Simulation summary

a-Si3N4 with F and NH after structural rearrangement, recoil ejection of SiF from the surface, COM kick to SiF along the outward normal, E_recoil = 16.52 eV, 3 Si-N bonds to slab, group's Si at depth 1.49 Å from topmost atom, A_cell = 1.16 nm², T = 0 K, one run / r2SCAN molecular dynamics (remark: a learned potential made the glass) / normal translational energy of SiF at t = 6.61 fs 14.16 eV / normal translational energy of SiF at t = 13.58 fs 9.85 eV / normal translational energy of SiF at t = 22.93 fs 6.01 eV / normal translational energy of SiF at t = 33.41 fs 4.06 eV / normal translational energy of SiF at t = 46.91 fs 2.97 eV / normal translational energy of SiF at t = 63.41 fs 2.10 eV
(111)-oriented Si slab terminated with one H per top atom and then given 5.2 F-for-H substitutions per nm², recoil ejection of SiF from the surface, COM kick to SiF along the outward normal, E_recoil = 7.459 eV, 3 Si-Si bonds to slab, group's Si at depth 1.62 Å from topmost atom, A_cell = 1.15 nm², T = 0 K, one run / r2SCAN molecular dynamics / normal translational energy of SiF at t = 10.3 fs 6.38 eV / normal translational energy of SiF at t = 20.8 fs 4.25 eV / normal translational energy of SiF at t = 34.3 fs 2.24 eV / normal translational energy of SiF at t = 52.3 fs 1.44 eV / normal translational energy of SiF at t = 76.3 fs 0.88 eV / normal translational energy of SiF at t = 106.3 fs 0.49 eV
Si0.5Ge0.5(100)-(2×1), with one H on each dimer atom, then modified (H replaced by F: 1.6 per nm²), recoil ejection of SiF from the surface, kick along the outward normal to the group SiF as a whole, which has 3 Si-Ge bonds to the surface and whose Si lies 1.53 Å below the highest atom, 1.22 nm² cell at 0 K, one trajectory after a recoil of 7.469 eV / r2SCAN molecular dynamics / normal translational energy of SiF at t = 10.3 fs 6.39 eV / normal translational energy of SiF at t = 20.8 fs 4.43 eV / normal translational energy of SiF at t = 32.8 fs 2.95 eV / normal translational energy of SiF at t = 49.3 fs 2.22 eV / normal translational energy of SiF at t = 65.8 fs 1.76 eV / normal translational energy of SiF at t = 86.8 fs 1.24 eV